beta-CoSO4(100) slab, terminated by a half layer of Co over 3 O, from the bulk band edges; r2SCAN+U; EA: 3.96 eV
FeIn3Ti2O10(100) slab [P21], terminated by O over O and 2 O, from the bulk band edges; r2SCAN+U; EA: 4.09 eV
Sr2CaO3(10-11) slab [P-3m1], terminated by a half layer of Sr over O and Sr, from the bulk band edges; HSE06; EA: -0.82 eV
MgCd2O3(110) slab [Cmc21], terminated by O over Cd, from the bulk band edges; HSE06; EA: 4.53 eV
Ir2S3(010) slab [Pbcn], terminated by S over 2 S, from the bulk band edges; HSE06; EA: 4.52 eV
Sr7Zr(BO3)6(10-11) slab [R-3], terminated by Sr over O, from the bulk band edges; HSE06; EA: -0.12 eV
SrMn(SeO4)2(2-1-112) slab [R-3], terminated by 2 O (out of SrMn(SeO4)2) over SrMnSe2O6 (out of SrMn(SeO4)2) and SrMn(SeO4)2, from the bulk band edges; HSE06; EA: 3.85 eV
GeF3 [Fm-3m], (100) surface, ending in F over Ge2F4, from the bulk band edges; r2SCAN; EA: 4.32 eV
C22H18CuLu2N2O18(01-1) slab [P-1], terminated by H (out of CH) over 3 H (out of CH4), C, CH (out of CH4), C (out of CH) and H, from the bulk band edges; r2SCAN+rVV10; EA: 3.27 eV
GdFeO3-type BaZrS3(100) slab, terminated by 2 S over Ba, from the bulk band edges; HSE06; EA: 4.93 eV
BaGe2P2(001) slab [P42mc], terminated by Ba over 2 Ge, from the bulk band edges; r2SCAN; EA: 2.03 eV
SmMg2H7 [P41212], (101) surface, ending in H over 2 H, from the bulk band edges; HSE06 (remark: 4f levels left out); EA: 2.78 eV
CH3NH3AsO2·H2O(101) slab [P21], terminated by a half layer of H over 2 H, N (out of HN) and C, from the bulk band edges; HSE06; EA: 0.04 eV
SrTiO3 [R-3c], (11-20) surface, ending in 2 O over O, from the bulk band edges; HSE06; EA: 3.75 eV [experiment: SrTiO3 (Pm-3m): electron affinity = 3.9 eV]
HfSe3(130) slab [Cmcm], terminated by Se over Se (out of HfSe), Hf (out of HfSe), Se and Se, from the bulk band edges; HSE06; EA: 4.63 eV
ordered Cd0.125Zn0.875Se(210) slab [F-43m], terminated by Se (out of 3 Se) over Se, from the bulk band edges; r2SCAN; EA: 4.69 eV
Ca3VN3(010) slab [Cmcm], terminated by 3 Ca over 3 N, from the bulk band edges; r2SCAN; EA: 1.27 eV
C16H26Cu2N4O12(010) slab [P-1], terminated by H over O (out of HO), 2 H, HO (out of H2O), 4 H (out of 6 H), C, HO (out of H2O) and H, from the bulk band edges; HSE06; EA: 3.07 eV
CaCuF4(001) slab [I4/mcm], terminated by a half layer of Cu over 2 F, from the bulk band edges; r2SCAN; EA: 5.23 eV
Sr7GeN6(101) slab [Pbcn], terminated by Sr over Sr and SrN, from the bulk band edges; HSE06; EA: 0.40 eV
KTb2CuS4(011) slab [Cmcm], terminated by Cu over S and S, from the bulk band edges; HSE06 (remark: 4f levels left out); EA: 3.73 eV
K2Mg(CO3)2·4H2O(10-2) slab [P21/c], terminated by H over K, from the bulk band edges; HSE06; EA: -0.59 eV
Sr3In(BO3)3 [R-3], (11-20) surface, ending in SrO over Sr, from the bulk band edges; r2SCAN; EA: -0.14 eV
Mg4P6N12S(110) slab [I-43m], terminated by a half layer of P over 2 N, from the bulk band edges; r2SCAN; EA: 1.58 eV